Computed values

Crystal & Symmetry & System & Theory & Result & measured \\
\hline
InAlSb2 & P-4m2 & under +1% of biaxial strain in the (001) plane & PBEsol & lattice parameter along the a axis 4.526 Å; cell parameter along the c axis 6.263 Å & - \\
ordered Hf$_{0.5}$Zr$_{0.5}$SiO$_{4}$ & I$\bar{4}$ & indium substituting for silicon (site 1 of 2), 1/4 substitution & PBE & lattice parameter along the a axis 4.896 Å; cell parameter along the c axis 10.61 Å; average distance from the dopant site to its 4 nearest neighbors 2.033 Å; atomic volume change ΔΩ/Ω$_{0}$ 6.260 % & - \\
ZnCdMgTe$_{3}$ & P6$_{3}$mc & - & PBEsol & lattice parameter along the a axis 4.465 Å; cell parameter along the c axis 22.12 Å; density ρ 5.085 g/cc; average nearest-neighbor distance 2.713 Å; minimum nearest-neighbour distance 2.640 Å & - \\
NiAs-type nickel sulphide & - & - & PBE & lattice parameter along the a axis 3.449 Å; cell parameter along the c axis 5.192 Å; density ρ 5.634 g/cc; average nearest-neighbor distance 2.377 Å; minimum nearest-neighbour distance 2.377 Å & a = 3.42, c = 5.3 Å (β, B8), density = 5.5 g/cm³ (NiAs type) \\
ordered CaTe$_{0.75}$Se$_{0.25}$ & Pm$\bar{3}$m & - & PBEsol & lattice parameter along the a axis 6.204 Å & - \\
ordered InAs$_{0.5}$P$_{0.5}$ & P$\bar{4}$m2 & selenium substituting for phosphorus (site 1 of 2), 1/6 substitution & PBEsol & lattice parameter along the a axis 4.267 Å; cell parameter along the c axis 18.05 Å; average distance from the dopant site to its 4 nearest neighbors 2.729 Å; atomic volume change ΔΩ/Ω$_{0}$ 2.272 % & - \\
Ti$_{2}$ZrHf$_{3}$N$_{6}$ & P$\bar{1}$ & niobium substituting for titanium, 1/4 substitution & r2SCAN & lattice parameter along the a axis 3.167 Å; b lattice parameter 5.464 Å; cell parameter along the c axis 8.339 Å; average distance from the dopant site to its 6 nearest neighbors 2.260 Å; atomic volume change ΔΩ/Ω$_{0}$ 0.849 % & - \\
AlGaO$_{3}$ & R3 & germanium substituting for gallium (6-fold site), 1/8 substitution & PBE & lattice parameter along the a axis 5.021 Å; cell parameter along the c axis 13.68 Å; average distance from the dopant site to its 6 nearest neighbors 2.091 Å; atomic volume change ΔΩ/Ω$_{0}$ 1.271 % & - \\